Calculated properties

Within HISS, V_O near the SiO2/GaN interface on the polar faces of GaN (2.7 Å into the amorphous SiO2 from interface 2, the N face, (000-1), of GaN against SiO2, at a site bonded to 2 Si) (remark: one site in one model; one charge is only metastable; not converged with the cell's size; the same calculation in HSE06 missed its lab check) is found to have a trap energy ET − EV for the +2/+1 transition, with respect to the GaN valence band of 4.30 eV.
Within HISS, a Ga vacancy near the interface of Al2O3 on GaN(0001) (1.6 Å into the GaN from interface 2, the N face, (000-1), of GaN against Al2O3, at a site bonded to 4 N) (remark: one site in one model; the same calculation in HSE06 missed its lab check) is found to have a trap energy ET − EV for the -1/-2 transition, with respect to the GaN valence band of 2.44 eV.